Calculated properties

[RPBE on r2SCAN geometries] C1 W2 [P3̄1m], migration of the Ru interstitial (remark: not checked against measurements): migration barrier (within the (001) plane) = 0.75 eV, migration barrier (in all three dimensions) = 1.66 eV, solution energy at the highest saddle (against bulk Ru) = 5.74 eV